Calculations on substitutional As on the O site in monoclinic HfO₂ (charge 0, spin 1/2, on the O site with 3 Hf at a mean 2.08 Å, about C1 symmetry, nucleus: O with 3 Hf at 2.06 to 2.14 Å, 3.14 Å from the atom with the most spin) with r2SCAN on HSE06 geometries (remark: this charge is never the stable one) yield an electric quadrupole interaction constant eQV_zz/h of O-17 of -0.70 MHz and a spin density integrated over the atom's Voronoi cell of 0.032 electrons.
Calculations on the N–Sn complex (N_O–Sn_Ga) in monoclinic InGaZnO₄ [P2/m] (Ga and Zn ordered in rows, charge +1, spin 1/2, on the O site with 2 Ga and 2 Zn at a mean 2.03 Å, about C1 symmetry, nucleus: O with 2 Ga at 1.88 to 2.23 Å and 2 Zn at 1.95 to 1.99 Å, 2.72 Å from the atom with the most spin) with r2SCAN on HSE06 geometries yield an electric quadrupole interaction constant eQV_zz/h of O-17 of 3.01 MHz and a spin density integrated over the atom's Voronoi cell of 0.051 electrons.
Calculations on As on Si's site next to F on O's site in alpha-quartz SiO2 [P3221] (charge -1, spin 1/2, about C1 symmetry, nucleus: O with 2 Si at 1.61 Å, 3.53 Å from the atom with the most spin) with r2SCAN on HSE06 geometries (remark: this charge is never the stable one) yield an electric quadrupole interaction constant eQV_zz/h of O-17 of -5.33 MHz and a spin density integrated over the atom's Voronoi cell of 0.016 electrons.
With PBEsol on HSE06 geometries, we obtain for substitutional C on the Al site in alpha-Al₂O₃ [R-3c] (charge +3, spin 1, about C1 symmetry, nucleus: O with 4 Al at 1.87 to 2.06 Å, 2.44 Å from the atom with the most spin) (remark: the sign means little, as η is near 1) an electric quadrupole interaction constant eQV_zz/h of O-17 of -1.50 MHz.
With r2SCAN on HSE06 geometries, we obtain for interstitial N in monoclinic HfZrO₄ [Pc] (polar orthorhombic phase, Hf and Zr in alternate (001) planes, charge -2, spin 1/2, about C1 symmetry, nucleus: O with 2 Zr at 2.03 to 2.61 Å and 2 Hf at 2.08 to 2.15 Å, 2.55 Å from the atom with the most spin) (remark: this charge is never the stable one; the sign means little, as η is near 1) an electric quadrupole interaction constant eQV_zz/h of O-17 of 0.53 MHz.
Calculations on a missing Y atom in bixbyite Y₂O₃ (charge +2, spin 3/2, on the Y site with 6 O at a mean 2.28 Å, about C2 symmetry, nucleus: O with 4 Y at 2.28 to 2.31 Å, 6.05 Å from the atom with the most spin, mean of 2 alike) with r2SCAN on HSE06 geometries (remark: the state is in doubt; the ground state is unsure) yield an electric quadrupole interaction constant eQV_zz/h of O-17 of 1.08 MHz and a spin density integrated over the atom's Voronoi cell of 0.023 electrons.
With r2SCAN on HSE06 geometries, we obtain for the Li–vacancy complex (Li_Zn–v_Zn) in wurtzite ZnO [P6₃mc] (charge -2, spin 1/2, about C1 symmetry, nucleus: O with 4 Zn at 1.97 to 1.99 Å, 3.01 Å from the atom with the most spin) an electric quadrupole interaction constant eQV_zz/h of O-17 of 0.27 MHz and a spin density integrated over the atom's Voronoi cell of 0.029 electrons.
With r2SCAN on HSE06 geometries, we obtain for a missing O atom in tetragonal HfSiO₄ [I4₁/amd] (charge -3, spin 1/2, about Cs symmetry, nucleus: O with 1 Si at 1.78 Å and 2 Hf at 2.05 to 2.17 Å, 3.79 Å from the atom with the most spin, mean of 2 alike) (remark: the state is in doubt) an electric quadrupole interaction constant eQV_zz/h of O-17 of 2.31 MHz and a spin density integrated over the atom's Voronoi cell of 0.016 electrons.